First-principles data

Crystal & Space group & System & Functional & Remark & Result \\
\hline
HfSi (hafnium monosilicide) & Cmcm, no. 63 & - & r²SCAN & - & density of electronic states g(E) within roughly 0.4 eV on either side of the Fermi level 0.304 states/eV per atom \\
MoNbS$_{3}$Se & P3m1, no. 156 & under 3 GPa pressure & GFN1-xTB (tight binding) & - & density of electronic states g(E) within roughly 0.4 eV on either side of the Fermi level 0.514 states/eV per atom \\
NbZr$_{2}$HfO$_{8}$ & Pmm2, no. 25 & - & GGA-PBE & doubtful & density of electronic states g(E) within roughly 0.4 eV on either side of the Fermi level 0.256 states/eV per atom \\
As$_{2}$Sr$_{2}$CaCu$_{2}$O$_{8}$ & I4/mmm, no. 139 & - & LDA & - & density of electronic states g(E) within roughly 0.4 eV on either side of the Fermi level 0.179 states/eV per atom \\
IrCdSr$_{3}$O$_{6}$ & R$\bar{3}$c, no. 167 & - & r²SCAN & doubtful & density of electronic states g(E) within roughly 0.4 eV on either side of the Fermi level 0.295 states/eV per atom; spin polarisation of the electronic states near the Fermi level -70.99 % \\
FeNiO2 & Imma & - & GGA-PBE & - & density of electronic states g(E) within roughly 0.4 eV on either side of the Fermi level 0.786 states/eV per atom; spin polarisation of the electronic states near the Fermi level -76.80 %; largest local spin magnetic moment μ$_{spin}$ 3.739 Bohr magnetons; energy relative to the ordered R$\bar{3}$m structure -83.31 meV atom⁻¹ \\
Sn$_{2}$Ni$_{2}$CuAg$_{3}$ & Pm, no. 6 & (001)-plane biaxial strain: +2%, cell clamped out of plane & GGA-PBEsol & - & density of electronic states g(E) within roughly 0.4 eV on either side of the Fermi level 0.444 states/eV per atom; E$_{strained}$ − E$_{unstrained}$ 9.898 meV atom⁻¹; mean in-plane normal stress in the tension-positive convention 4.908 GPa \\
Sr3Hf2RuO9 & P4/mmm & on the lattice of Sr3Ti2RuO9 & r²SCAN & - & density of electronic states g(E) within roughly 0.4 eV on either side of the Fermi level 0.115 states/eV per atom; spin polarisation of the electronic states near the Fermi level -72.76 %; largest local spin magnetic moment μ$_{spin}$ 1.077 Bohr magnetons \\
Sn5CdO6 & Pmm2 & - & LDA & doubtful & density of electronic states g(E) within roughly 0.4 eV on either side of the Fermi level 0.131 states/eV per atom \\
W2Mo2Se3Te5 & Pm & -1.5% biaxial strain in the (001) plane & r2SCAN+rVV10 & - & density of electronic states g(E) within roughly 0.4 eV on either side of the Fermi level 0.241 states/eV per atom \\
TaWMo2P4 & Pmm2, No. 25 & - & GGA-PBE & - & density of electronic states g(E) within roughly 0.4 eV on either side of the Fermi level 0.447 states/eV per atom \\
NiPtSi$_{2}$ & Pmc2$_{1}$, no. 26 & (010)-plane biaxial strain: +2.4%, cell clamped out of plane & GGA-PBE & doubtful: the average over energy may be far from the value at the Fermi level itself, and can even change the other way & density of electronic states g(E) within roughly 0.4 eV on either side of the Fermi level 0.301 states/eV per atom \\
GaW$_{4}$S$_{8}$ & F$\bar{4}$3m, no. 216 & +0.75% biaxial strain parallel to (001) & GFN1-xTB (tight binding) & doubtful: the average over energy may be far from the value at the Fermi level itself, and can even change the other way & density of electronic states g(E) within roughly 0.4 eV on either side of the Fermi level 0.360 states/eV per atom \\
Bi$_{7}$Pt$_{4}$Sb & R3, no. 146 & [1$\bar{1}$00]–[11$\bar{2}$0] shear strain: +5.4% & LDA & - & density of electronic states g(E) within roughly 0.4 eV on either side of the Fermi level 0.397 states/eV per atom \\
ZnMnPI & Cm, no. 8 & +2.25% biaxial strain parallel to (010) & GGA-PBE & - & density of electronic states g(E) within roughly 0.4 eV on either side of the Fermi level 0.181 states/eV per atom; largest local spin magnetic moment μ$_{spin}$ 3.942 Bohr magnetons; E$_{strained}$ − E$_{unstrained}$ 3.469 meV atom⁻¹; mean in-plane normal stress in the tension-positive convention 0.958 GPa \\
Co$_{6}$MgGe$_{6}$ & P6/mmm, no. 191 & -1% biaxial strain parallel to (10$\bar{1}$0) & GGA-PBE & - & density of electronic states g(E) within roughly 0.4 eV on either side of the Fermi level 0.570 states/eV per atom; E$_{strained}$ − E$_{unstrained}$ 2.898 meV atom⁻¹; mean in-plane normal stress in the tension-positive convention -3.742 GPa \\